| formula | functional | remark | result |
|---|---|---|---|
| W-rich antiphase boundary on (0 0 1) with displacement vector 1/3[0 0 -1] in C11b WSi2 | RPBE | not checked against measurements | antiphase boundary energy at the chemical potential of elemental Si 1.346 J/m^2 |
| 1/2[1 1̄ 1] APB on the (3 1 0) plane of CsCl-type ScAl | RPBE | not checked against measurements | interfacial energy of the antiphase boundary 0.595 J/m^2 |
| the a fault with a vector of about [0.58 -0.66 0.5], which began as the Rh-rich antiphase boundary on (2 1 0) with displacement vector 1/2[1 -1 1] in CsCl-type RhAl | r²SCAN | not checked against measurements; it slid to another displacement vector as it relaxed | antiphase boundary energy at the chemical potential of elemental Al 2.775 J/m^2 |
| antiphase boundary on (1 1 1) with displacement vector 1/2[1 -1 0] in L12 Al3Sc | r²SCAN | not checked against measurements | interfacial energy of the antiphase boundary 0.602 J/m^2 |